Computed values

At the DFT-r2SCAN level, β-Ga2O3 (C2/m) with Ti on 4.17% of the Ga sites (1.6×10²¹ cm⁻³) (periodic array of neutral dopants, site beside 6 O, at the undoped r2SCAN lattice, site symmetry m, no spin-orbit coupling) (remark: not checked against measurements; dopant states pin the Fermi level, so the carrier count is an estimate) shows a mean energy of the second-lowest minority-spin Ti d level in the conduction band (above the valence band edge) of 5.73 eV, a bottom of the second-lowest minority-spin Ti d level in the conduction band (above the valence band edge) of 5.56 eV, a top of the second-lowest minority-spin Ti d level in the conduction band (above the valence band edge) of 5.93 eV, a filling of the second-lowest minority-spin Ti d level in the conduction band of 0.0 % and a share on Ti of the second-lowest minority-spin Ti d level in the conduction band of 68 %.